DFT results

With rev-vdW-DF2, we obtain for the band of the Si-O stretch of OH bonded to Si (mixed with the motion of the slab's own bonds; one mode per cell) at the reacting site before the step O-H* + SiMe3(NMe2) → O-SiMe3* + HNMe2 on dried amorphous SiO2, with strained, exposed Si and 1.4 free OH per nm² (1.5 nm² cell) (remark: such values missed their lab check in r2SCAN+rVV10; one small patch, and a learned potential made the glass) a vibrational frequency in the harmonic approximation of 926 cm^-1. Calculations on the Bi_Si–N_i pair in diamond cubic Si [Fd-3m] (charge +1, Cs symmetry, local vibrational mode: the highest of 3) with DFT-r2SCAN yield a vibrational frequency in the harmonic approximation of 950 cm^-1, a harmonic mode frequency ω (64-site supercell, Brillouin zone sampled at one point) of 964 cm^-1 and a harmonic LVM frequency (defect nitrogen as ¹⁵N instead of ¹⁴N) of 925 cm^-1.